Computed values

Formula, System, Method, Remark, Core-level Co 2p3/2 binding-energy shift (relative to the substrate's own line) [eV]
adsorbate-free Co(0001), "surface Co atom (bonded to 9 Co, and to N of the adsorbate; 0.2 Å above the adsorbate-free surface's top heavy atom) beside intact adsorbed BuNH2, θ = 1.19 nm⁻²", PBEsol ΔSCF on r2SCAN+rVV10 geometries, "its lab check passed, but had no case like this; about the mean of a spin-split line", -0.11